{"formula": "TiO2 (11-20) surface", "sg": "No. 180", "case": "12.4 Å thin film", "xc": "r²SCAN", "electron affinity [eV]": 3.98, "lab value": "TiO2 (rutile, P42/mnm): electron affinity = 3.9 eV (approximate)"}
{"formula": "Sr2PH", "sg": "P3m1", "case": "(11-20) surface, 6.6 Å film", "xc": "PBEsol", "electron affinity [eV]": 2.15}
{"formula": "cubic InN (110) surface", "case": "8.8 Å thin film", "xc": "PBEsol", "electron affinity [eV]": 4.82, "lab value": "InN (P63mc): electron affinity = 5.8 eV (approximate)"}
{"formula": "KCsF2 (110) surface", "sg": "No. 123", "case": "8.8 Å thin film", "xc": "PBE", "electron affinity [eV]": 0.83}